DFT results

When an O atom (bonded to C, and to Zn of the surface) of intact adsorbed CO2 on bare a-InGaZnO4 surface (surface coverage 0.86 nm⁻²) is calculated with r²SCAN ΔSCF on r²SCAN+rVV10 geometries (remark: not checked against measurements; one small patch, and a learned potential made the glass; a bond of the surface opens), the ΔBE(O 1s) vs. O bonded to C in CO2(g) is -3.49 eV, the initial-state contribution to the oxygen 1s chemical shift from oxygen bonded to carbon in CO2 vapour is -0.99 eV and the O 1s final-state shift (screening part only) vs. C-bonded O in CO2(g) is -2.50 eV.